1. TS for the homogeneous vapor-phase exchange of ligands that converts SiF3CH2CH3 and Zn(C2H5)2 into SiF2(CH2CH3)2 and Zn(C2H5)F, singlet path: ωB97X-D3(BJ) imaginary-mode wavenumber (magnitude) 155 1/cm, Hirshfeld partial charge summed over the first reactant's atoms -0.18 e
2. the reaction AlBr2I* → AlBr2* + I* on Al-terminated D023-ZrAl3(110): harmonic transition-state theory on r2SCAN+rVV10//rev-vdW-DF2 (remark: the same calculation in rev-vdW-DF2 missed its lab check on barriers; the saddle is mainly another motion than the bond's breaking) lg(k_fwd/s⁻¹) at 200 °C 11.7, lg(k_fwd/s⁻¹) at 300 °C 11.8, lg(k_fwd/s⁻¹) at 400 °C 11.9, log10 of the reverse reaction rate per site in s⁻¹ at unit coverages and 300 °C 10.3, log10 of the reactive sticking probability at 300 °C 0.0